Computed values

Compound  Space group  System  Functional  Remark  Result
AlN (aluminum nitride)  P6$_{3}$mc  wurtzite structure, in shear on (10-10) along [-12-10], other stresses relaxed  r2SCAN meta-GGA  -  shear modulus (at small strain) 136 GPa
WO$_{3}$ (tungsten oxide)  P2$_{1}$/c  Sn incorporated on the W sublattice  r2SCAN meta-GGA  this charge state isn't settled  distance from the Sn atom to its nearest neighbour, O (charge +2) 1.93 Å; displacement of the Sn atom from the lattice site (charge +2) 0.66 Å; distance from the Sn atom to its nearest neighbour, O (charge +1) 1.94 Å; displacement of the Sn atom from the lattice site (charge +1) 0.53 Å; distance from the Sn atom to its nearest neighbour, O (charge -2) 1.99 Å; displacement of the Sn atom from the lattice site (charge -2) 0.09 Å
ScCu2Si2  I4/mmm  r2SCAN structure  HSE06 hybrid DFT  -  product ρλ of resistivity and mean free path (constant mean free path, along a) 18.3 ×10⁻¹⁶ Ω m²; product ρλ of resistivity and mean free path (constant mean free path, along c) 18.8 ×10⁻¹⁶ Ω m²; product ρλ of resistivity and mean free path (constant mean free path, from the conductivity's mean over directions) 18.5 ×10⁻¹⁶ Ω m²
the reaction Al(Me-amd)(CH3)2* → Al(Me-amd)(CH3)* + CH3* on Al/Co-terminated CoAl(110)  -  Me-amd: N,N'-dimethylacetamidinate  optB88-vdW//rev-vdW-DF2  the same calculation in rev-vdW-DF2 missed its lab check  energy of the transition state relative to the gas-phase reactant -1.61 eV